Simulation summary

vdW-DF predicts that the (10-11) surface plane of In2Te3 (diindium tritelluride) [R-3c] (6.1-Å-thick slab) has an ionization potential of 5.19 eV.
HISS predicts that the (11-20) surface of Zn4SSe3 [P3m1] (3.9 Å film) has an ionization potential of 7.07 eV.
LDA gives a two-dimensional crystal of ordered AuBr0.5I0.5 [P4_2cm] (4-layer stack) (remark: doubtful) an ionization potential of 3.68 eV.
PBEsol predicts that the (010) surface plane of MgBe2Te3 [Cc] (12.6-Å-thick slab) has an ionization potential of 5.33 eV.